When a surface Mo atom (bonded to H and 10 Mo, and to N of the adsorbate; 0.1 Å above the adsorbate-free surface's top heavy atom) beside the adsorbed product of the step N2H4 → NHNH2* + H* (N2H4 dissociates at a bond to H) on clean Mo(110) (0.89 nm⁻² coverage) is calculated with RPBE ΔSCF on r2SCAN+rVV10 geometries (remark: the product may have lower forms), the BE(Mo 3d5/2) relative to the Fermi edge with single-line experimental calibration is 227.85 eV and the Mo 3d5/2 core-level shift with respect to the substrate line is -0.04 eV.

When an oxygen vacancy defect next to a fluorine atom occupying an oxygen lattice site (v_O–F_O) in monoclinic ZrO2 (charge 0, spin 1/2, on the O site with 4 Zr at a mean 2.21 Å and the O site with 3 Zr at a mean 2.09 Å, about C1 symmetry, nucleus: Zr with 6 O at 2.04 to 2.31 Å, 3.33 Å from the atom with the most spin) is calculated with PBEsol on HSE06 geometries (remark: hardly checked against measurements for such a metal; the orbital term is left out, and may be large; the isotropic part lacks core polarization), the anisotropic component (A∥ − A_iso)/2 of the ⁹¹Zr hyperfine tensor is 2.88 MHz.

When the gas-phase reaction Ca(OiPr)2 → Ca(OiPr) + OiPr is calculated with PBE0-D3(BJ), the r(Ca-O), leaving ligand, reactant geometry is 2.025 Å, the Σ(Wiberg-Mayer bond orders) to the leaving ligand is 0.35, the relaxed force constant of the breaking bond is 234 N/m, the Bader charge of the leaving ligand in the reactant is -0.82 e and the De (frozen fragment geometries) is 396 kJ mol⁻¹.

When the decomposition of adsorbed Ti(CH3CH(CH3)O) to an adsorbed Ti atom and adsorbed CH3CH(CH3)O on the Al-terminated (110) surface of Al3Ti is calculated with RPBE//rev-vdW-DF2 (remark: the program warned about an electronic state), the forward activation barrier from the adsorbed reactant is 1.31 eV.

When the gas-phase reaction RuCl3 + H2 → RuHCl2 + HCl is calculated with ωB97M(2)//PBE0-D3(BJ) (remark: not checked against measurements), the heat of reaction at 298 K (ΔH, negative if exothermic) is 12.2 kJ mol⁻¹.

When the gas-phase ligand exchange SiH3N(CH3)2 + Al(N(CH3)2)3 → SiH2(N(CH3)2)2 + AlH(N(CH3)2)2 is calculated with ωB97X-D3(BJ), the new Si–N bond length in the first product is 1.71 Å, the Si–N Mayer bond order in the first product (new bond) is 1.12, the Hirshfeld charge q(Si) in the first product is 0.38 e, the new Al–H bond length in the second product is 1.58 Å, the Al–H Mayer bond order in the second product (new bond) is 0.98 and the Hirshfeld charge on Al in the second product is 0.53 e.

When the [GaCl3(H2O)] species in an aqueous medium (singlet with a tetrahedral ligand arrangement) is calculated with B3LYP-D4/C-PCM with 12 explicit outer waters, the mean distance from gallium to the coordinated chlorine atoms is 2.209 Å, the mean gallium–oxygen distance for inner-sphere water ligands is 1.887 Å, the number of H-bonds donated to outer-shell waters is 2 and the nHB accepted from outer-shell waters is 3.

We ran r2SCAN+rVV10 on one CO2 molecule in hydrogenated amorphous carbon (a-C:H) with 36% H (modelled as C96H54) (at one cell's lowest site, centred 2.25 Å from the nearest atom of the undisturbed glass, closest contact O to H 2.31 Å, at rest) (remark: the glass is a bond-switching model; for the intact gas, which may also react with the glass) and found that its highest harmonic frequency of the guest (host atoms fixed) is 2400 1/cm, its harmonic vibrational frequency of the guest's 2nd highest mode with the glass atoms frozen is 1350 1/cm, its rigid-host harmonic frequency ω of guest mode 3 (in descending order of frequency) is 620 1/cm, its harmonic vibrational frequency of the guest's 4th highest mode with the glass atoms frozen is 600 1/cm, its harmonic vibrational frequency of the guest's 5th highest mode with the glass atoms frozen is 170 1/cm and its harmonic vibrational frequency of the guest's 6th highest mode with the glass atoms frozen is 150 1/cm.

When the gas-phase DEA channel SnH3(NH2) + e⁻ → SnH3⁻ + NH2 is calculated with CCSD(T)//ωB97X-D3(BJ) (remark: not checked against measurements), the reaction threshold energy from thermochemistry at 0 K is 1.27 eV.

We ran DD-PBE0 on low-density amorphous InGaZnO4 (4.75 g/cm³) with an O vacancy (structure 4, 168 atoms per cell, EF = EC, μ = ½E(O2)) (remark: a learned potential made the glass; not checked against measurements; corrected for the glass's own relaxation) and found that its E_f at the most stable site (q = 0) is 2.58 eV.

We ran r2SCAN-D4//ωB97X-D3(BJ) on dissociative electron attachment to gas-phase TiF3Cl yielding TiF3⁻ + Cl (remark: not checked against measurements) and found that its reaction threshold energy from thermochemistry at 0 K is 3.52 eV.

We ran LC-ωPBE-D3(BJ)/SMD//B3LYP-D4 on Ge–O bond rupture in Ge(OH)3-OH on reaction with H3PO4 in aqueous medium (explicit solvation by 3 further H2O, 1 mol dm⁻³ etchant, by an associative mechanism) (remark: this method missed its lab check) and found that its Gibbs free energy of association of the separated reactants into the reactant complex at 25 °C is 16.7 kJ mol⁻¹, its activation free energy ΔG‡ from the isolated reactants to TS1 at 25 °C (H transfer with formation of the Ge-O bond) is 39.6 kJ mol⁻¹, its ΔG for forming the first intermediate, an adduct, from the separate reactants at 25 °C is 34.1 kJ mol⁻¹, its Gibbs energy ΔG of the 2nd intermediate (addition complex) relative to the infinitely separated reactants at 25 °C is 31.6 kJ mol⁻¹, its ΔG‡(TS2) with respect to the separated reactants for Ge–O bond scission at 25 °C is 33.1 kJ mol⁻¹ and its relative free energy of the product complex (PC) at 25 °C, with the sum of the isolated reactants set to zero is 15.1 kJ mol⁻¹.

We ran ωB97X-D3(BJ) on gaseous SiCl3(OPh)⁺ (doublet, cation of: trichloro(phenoxy)silane) and found that its charge on the Si atom from Hirshfeld population analysis (HPA) is 0.43 e, its minimum Hirshfeld atomic charge q(Cl) is -0.03 e, its highest net charge on an individual chlorine atom from Hirshfeld population analysis is -0.01 e, its Hirshfeld charge on the phenoxo ligand is 0.64 e, its Hirshfeld spin on Si is 0.01 and its Hirshfeld spin on each Cl is 0.00.

We ran LC-ωPBE-D3(BJ)/SMD//B3LYP-D4 with no outer waters on the aqueous conversion of [Zn(C2H3N)(H2O)5]²⁺ (octahedral, singlet, ligand bound by 1 N) to [Zn(C2H3N)(H2O)4]²⁺ (trigonal bipyramidal, singlet, ligand bound by 1 N) (balanced by liquid water; ligand, in any protonation state: acetonitrile) (remark: not checked against measurements) and found that its standard-state Gibbs free energy change (25 °C) is 8.2 kJ mol⁻¹.

When a Si atom (bonded to 1 H at 1.48 Å and 4 O at 1.69 to 1.81 Å; bonded to the added H; 2.6 Å into the amorphous SiO2 from the interface) at interstitial H (charge -1; 3.8 Å into the amorphous SiO2 from the interface) in a stack of SiO2 on Si(001) (model 2) is calculated with HSE06 ΔSCF (remark: atoms' shifts narrowly missed their lab check; one small model of the interface; the frozen core made Si's shifts 12% too large in test molecules; includes this model's interface dipole), the Si 2p CLS vs. the average BE inside defect-free Si is 2.27 eV.

When the OH⁻ + Y(OH)2 fragmentation channel of gas-phase Y(OH)3⁻ is calculated with ωB97M-V//ωB97X-D3(BJ) (remark: not checked against measurements; a structure keeps a stray imaginary mode), the energy change on dissociation at 0 K is 3.86 eV.

We ran r2SCAN+rVV10 on the band of the wag of SiH2 bonded to two Ge (one mode per cell) at the reacting site after the step SiH2(g) → SiH2* (at the two atoms of one dimer (bare Ge and bare Ge)) on clean, 2×1-reconstructed (001) face of silicon (2.4 nm² surface cell) (remark: the product may have lower forms) and found that its harmonic frequency is 583 1/cm and its harmonic frequency with H replaced by D is 434 1/cm.

We ran transition-state theory on optB88-vdW//r2SCAN+rVV10 on tetrakis(dimethylamido)hafnium adsorbed on a full inhibitor layer of benzotriazole (bound by benzotriazole + OH* → C6H4N3* + H2O; 2.1 per nm²), less one molecule per cell, on amorphous SiO2 with 4.1 OH/nm² (surface cell area 1.45 nm²) (remark: not checked against measurements; one patch of a glass that a learned potential made; the reference layer relaxed to a lower form; the slab has a lower form; with estimated vibrations) and found that its Arrhenius activation energy Ea,des for desorption of the intact molecule, T = 250 °C is 1.09 eV, its log10(k_des/s⁻¹) for molecular desorption at 150 °C is 7.8, its log10(k_des/s⁻¹) for molecular desorption at 250 °C is 10.3 and its log10(k_des/s⁻¹) for molecular desorption at 350 °C is 12.0.

When the reaction Ca(hfac)* + F* → Ca vacancy + CaF(hfac)(g) at a top Ca atom (originally bonded to 7 F) on CaF2(111) (1.52 nm² cell) is calculated with ωB97M-V//r2SCAN+rVV10 (remark: not checked against measurements), the E_des of the etch product is 5.67 eV.

When the gas-phase ion-pair formation e⁻ + Ta(vinyl)F4 → Ta(vinyl)F3⁺ + F⁻ + e⁻ is calculated with r2SCAN-D4//ωB97X-D3(BJ) (remark: not checked against measurements), the reaction threshold energy from thermochemistry at 0 K is 9.67 eV.

When an isolated Ca⁰–Re⁰ atom pair (lowest state found, referenced to the free atoms) is calculated with scalar-relativistic LDA (remark: not checked against measurements), the interaction energy at a separation of 0.3 Å is 8523.5 eV, the interaction energy at a separation of 0.35 Å is 5692.6 eV, the interaction energy at a separation of 0.4 Å is 3907.6 eV, the interaction energy at a separation of 0.45 Å is 2736.3 eV, the interaction energy at a separation of 0.5 Å is 1963.5 eV and the interaction energy at a separation of 0.6 Å is 1081.3 eV.

We ran r2SCAN+rVV10 on Fe-doped polar orthorhombic Hf0.5Zr0.5O2 (Pca2₁) with Fe on 18.8% of cation sites and charge-compensating vacancies on 4.69% of O sites (σ = 0, one Hf13Zr13Fe6O61 SQS supercell, coherent polarization reversal with polar/spacer layer exchange) (remark: includes an atom's hop to another site; an electronic state is unsure) and found that its mean distance moved by the anions relative to the cations is 0.454 Å and its anion effective charge Z_eff averaged over its displacement is -1.98 e.

We ran r²SCAN on an oxygen vacancy defect (v_O) in ferroelectric orthorhombic HfO2 (lowest-energy structure taken separately for each charge) (remark: not checked against measurements) and found that its P_min (q = 0), lowest principal value of the elastic dipole tensor Pij (P > 0 for expansion) is -4.9 eV, its second-largest principal component of the elastic dipole tensor for charge state 0 (positive if the defect expands the lattice) is -2.8 eV and its largest eigenvalue of the defect force-dipole tensor at charge 0 (positive when the defect expands the lattice) is -0.8 eV.

When an O atom (bonded to 4 Zn; 2.66 Å from the defect) at interstitial H (charge -1; as H on metal; nearest metals Ga at 1.6 Å, Zn at 2.1 Å, In at 3.1 Å, Zn at 3.2 Å and In at 3.3 Å) in amorphous In-Ga-Zn oxide (In:Ga:Zn = 3:1:2) is calculated with HSE06 on r2SCAN geometries (remark: such values missed their lab check; a learned potential made the glass; usually not the lowest form at this charge; includes a lasting rearrangement of the glass), the ¹⁷O quadrupolar coupling constant C_Q is -0.96 MHz.

We ran transition-state theory on HSE06-D3(BJ)//r2SCAN+rVV10 on the etch step *Ga + *OH + HF(g) + H2O(g) → *Ga-F + H2O(g) + H2O(g) (HF turning OH into H2O, with H2O as the proton's relay) on GaN(10-10) with each topmost Ga capped by one OH and each topmost N by one H (cell area 0.99 nm²) (remark: not checked against measurements; the products lie above the transition state) and found that its base-10 logarithm of the first-order rate constant in s⁻¹ for reaction of the adsorbed reactant at 25 °C is 8.0, its base-10 logarithm of the first-order rate constant in s⁻¹ for reaction of the adsorbed reactant at 250 °C is 9.8 and its base-10 logarithm of the first-order rate constant in s⁻¹ for reaction of the adsorbed reactant at 600 °C is 10.7.

We ran B2GP-PLYP-D3(BJ)//ωB97X-D3(BJ) on gaseous Mg(OH) (name: hydroxomagnesium) (remark: not checked against measurements) and found that its vertical ionization potential is 7.53 eV, its adiabatic ionisation energy is 7.46 eV, its EA_vert is 0.97 eV, its adiabatic EA is 1.05 eV and its anion VDE is 1.10 eV.

When a Ga atom (neighbours O at 1.80, 1.82, 1.84 and 1.88 Å; nearest metal Ga at 3.01 Å; 4.89 Å from the defect) at an O vacancy (charge +1; the missing O was bonded to 3 Ga; nearest metals Ga at 1.8 Å, Ga at 2.1 Å, Ga at 2.6 Å, Ga at 3.1 Å and Ga at 3.1 Å) in Ga-Zn-O in the amorphous phase (Ga:Zn at. ratio 5:1) is calculated with HSE06 on r2SCAN geometries (remark: not checked against measurements; a learned potential made the glass; this method's Ga and In couplings were 30 to 70% too small in two measured radicals; the isotropic part lacks core polarization; this form is never the stable one in HSE06), the a_iso for ⁶⁹Ga is 22.1 MHz, the principal ⁶⁹Ga hyperfine coupling constant of smallest magnitude is 20.8 MHz, the principal ⁶⁹Ga hyperfine coupling constant of intermediate magnitude is 21.3 MHz and the largest-magnitude principal component of the gallium-69 hyperfine interaction is 24.3 MHz.

When the gas-phase ion-pair formation e⁻ + SnF2(OH)2 → SnF2(OH)⁺ + OH⁻ + e⁻ is calculated with r2SCAN-D4//ωB97X-D3(BJ) (remark: not checked against measurements), the reaction threshold energy from thermochemistry at 0 K is 11.35 eV.

We ran HSE06 on r2SCAN geometries on an O atom (bonded to 2 In and 1 Ga; 3.11 Å from the defect) at interstitial H (charge -1; as a hydroxyl; nearest metals Ga at 2.5 Å, In at 2.6 Å, In at 2.9 Å, Ga at 3.0 Å and In at 3.1 Å) in In-Ga-O in the amorphous phase (In:Ga at. ratio 3:1) (remark: such values missed their lab check; a learned potential made the glass; metals trap two of the electrons, and in HSE06 such forms are almost never as stable as charge +1) and found that its ¹⁷O quadrupolar coupling constant C_Q is 6.28 MHz.

When a surface Rh atom (bonded to 9 Rh, and to N of the adsorbate; 0.1 Å above the adsorbate-free surface's top heavy atom; one of 2 alike) beside intact adsorbed SiH(NMe2)3 on clean Rh(111) (1.01 nm⁻² coverage) is calculated with r2SCAN+rVV10 (remark: partly dissociated, with a bond stretched by over 18%; at best metastable, as a reacted form is lower), the shortest Rh–Rh bond length is 2.68 Å, the largest bonded Rh–Rh distance is 2.75 Å and the distance from surface Rh to the bonded N atom of the adsorbate is 2.10 Å.

When a Hf atom (bonded to 6 O at 1.95 to 2.48 Å; 0.8 Å into the amorphous SiO2 from the SiO2/Hf0.5Zr0.5O2 interface nearest the channel's lower face) in a stack of film of Hf0.5Zr0.5O2 on SiO2-covered Si(001) is calculated with r2SCAN ΔSCF on HSE06 geometries (remark: atoms' shifts narrowly missed their lab check; one small model of the interface; a final state kept from drawing electrons into an empty level; the frozen core made Hf's shifts 21% too large in test molecules; includes this model's interface dipole), the ΔBE(Hf 4f) vs. the amorphous Hf0.5Zr0.5O2 interior mean is 0.57 eV.

We ran ωB97M-V/SMD//B3LYP-D4 on Si–N bond cleavage in Si(OH)3-NHBH2 (a cluster model of SiBN) by H3PO4 in aqueous solution (with 3 extra water molecules treated explicitly, 1 mol L⁻¹ etchant, direct pathway involving no adduct) (remark: this method missed its lab check) and found that its electronic energy of the pre-reaction complex with respect to the separated reactants is -53.6 kJ mol⁻¹, its electronic energy of the transition state relative to the separated reactants (Si-O forms and Si-N breaks) is 28.2 kJ/mol and its electronic energy of the post-reactive complex measured from the reactants at infinite separation is -91.8 kJ mol⁻¹.